Within hybrid DFT (HSE06), monoclinic NiAgCu6 (P2/m) is found to have a volume of 12.5 Å³ per atom.

orthorhombic Sc3FeO6 (Cmc21) was studied in DFT-PBEsol (remark: not the ground state; doubtful), where its mean electron mass equals 8.10 electron masses.